At the r2SCAN meta-GGA level, Hf2Nb2CN3 in #47 shows a mass density of 10.90 g/cm^3, an average nearest-neighbour interatomic distance of 2.215 Å, an a of 3.170 Å, a lattice constant b of 4.509 Å, a c-axis lattice parameter of 6.359 Å and a mean bond length between the Nb site and its 6 nearest neighbours of 2.250 Å.